Computed values

crystal, space group, theory, result
Al3ZnLa3, "C2/m, #12", r2SCAN, orbital-resolved DOS at EF for La 5d (eV⁻¹ per La atom) 0.77; orbital-resolved DOS at EF for La 4f (eV⁻¹ per La atom) 0.073; orbital-resolved DOS at EF for Zn 3d (eV⁻¹ per Zn atom) 0.010; orbital-resolved DOS at EF for Al 3p (eV⁻¹ per Al atom) 0.41
CaMn4O8, C2/m, r²SCAN+U, mean Bader charge on calcium atoms 1.66 e; mean Bader charge on manganese atoms 1.90 e; mean Bader charge on oxygen atoms -1.16 e
Sc2VRu5B2, P4/mbm, r2SCAN, imaginary part of the interband dielectric function at 3 eV 23; imaginary part of the interband dielectric function at 5 eV 11
Ga2FeS4, "I-42m, #121", r2SCAN, shear modulus G 29.6 GPa; Young's modulus E 74.1 GPa; lateral contraction ratio ν 0.25; density ρ 3.65 g/cm3; K 49.6 GPa; universal anisotropy index (5G_V/GR + KV/KR − 6) 1.3
Y2Mg3Ag9, C222, r2SCAN, "free-carrier plasma frequency 4.50 eV; √⟨v_F²⟩ 5.69 ×10⁵ m/s; product of resistivity and mean free path 15.6 ×10⁻¹⁶ Ω m²; ωp,min 4.35 eV; Drude plasma energy (maximum over directions) 4.58 eV; resistivity–mean free path product along the best axis 14.8 ×10⁻¹⁶ Ω m²"
Al2Zr3N, "P4_132, #213", r2SCAN, shear modulus G 91.8 GPa; Young's modulus E 228 GPa; lateral contraction ratio ν 0.24; density ρ 5.64 g/cm3; K 149 GPa; universal anisotropy index (5G_V/GR + KV/KR − 6) 0.00
HoPdTl, P-62m, r2SCAN, lightness in the CIE L*a*b* color space 78; CIE a* -4; b* value 7; C* value in CIELAB color space 8
CsAgBeCl4, P21/m, r²SCAN+rVV10, volume per atom 25.0 Å3/atom